Simulation summary

Compound; Symmetry; Method; Remark; ω_max(Γ) [cm-1]
Zr3Au3Cu2; P-62m; PBEsol; without LO-TO splitting; 225
ordered In0.6Al0.4P; #5; PBEsol; without LO-TO splitting; 428
TiCoSi4; R-3m; SevenNet-l3i5 (machine-learned potential); without LO-TO splitting; 441
La2Pd6Sn intermetallic; #164; PBEsol; without LO-TO splitting; 236
cesium lithium cadmium telluride (CsLiCdTe2); #119; PBEsol; without LO-TO splitting; 277
barium titanium sulfide (BaTiS4); #15; PET-MAD-S 1.6 (machine-learned potential); without LO-TO splitting; 513
hafnium molybdenum platinum silicide (Hf2MoPtSi2); #26; MACE-MPA-0 (machine-learned potential); without LO-TO splitting; 374
LaTaN2O; P21/m; PBEsol; without LO-TO splitting; 812
Nb5W3; P4/mmm; PET-OMat-S (machine-learned potential); without LO-TO splitting; 236
calcium zinc oxide (Ca5ZnO6); #12; PBEsol; without LO-TO splitting; 486
BaIn3Bi2 intermetallic; #12; PBEsol; without LO-TO splitting; 137
SrMg2AuGa; I4mm; PBEsol; without LO-TO splitting; 258
TiV2Mn intermetallic; #71; PBEsol; without LO-TO splitting; 307
cobalt chromium phosphide (CoCrP2); #26; PBEsol; without LO-TO splitting; 440
GdCuO3; Pnma; MACE-MPA-0 (machine-learned potential); without LO-TO splitting; 579
Pt2Ni2Cu5Al intermetallic; #5; EAM (force field); without LO-TO splitting; 331
CrAg8 intermetallic; #139; PBEsol; without LO-TO splitting; 186
Fe2CoNi4 intermetallic; #139; MACE-MPA-0 (machine-learned potential); without LO-TO splitting; 260
titanium niobium antimonide (TiNbSb); #129; PET-OMat-S (machine-learned potential); without LO-TO splitting; 256
Ti4SbN2S; P-6m2; PBEsol; without LO-TO splitting; 585
Ge2MoPt2Si; #26; PBEsol; without LO-TO splitting; 392
AsAu2Ca2Sb; #156; SevenNet-0 (machine-learned potential); without LO-TO splitting; 146
magnesium cadmium mercury telluride (Mg2CdHgTe4); #156; PBEsol; without LO-TO splitting; 263
SrAuP; Immm; PET-OMat-S (machine-learned potential); without LO-TO splitting; 346
GeTe4Y5; #87; PET-OMAD-S (machine-learned potential); without LO-TO splitting; 210
lanthanum palladium copper germanide (La2PdCuGe2); #187; PET-OMat-S (machine-learned potential); without LO-TO splitting; 211
CN2Ti3; #129; PBEsol; without LO-TO splitting; 633
ordered WS1.5Te0.5; #10; rev-vdW-DF2; without LO-TO splitting; 414
Rb2CdF2Cl2; I4/mmm; PBEsol; without LO-TO splitting; 311
Ca8Rh intermetallic; #225; PBEsol; without LO-TO splitting; 217
AuGeHf4N2; #187; PBEsol; without LO-TO splitting; 531
Sc5Pd4Au; P4/mmm; PET-OMat-S (machine-learned potential); without LO-TO splitting; 243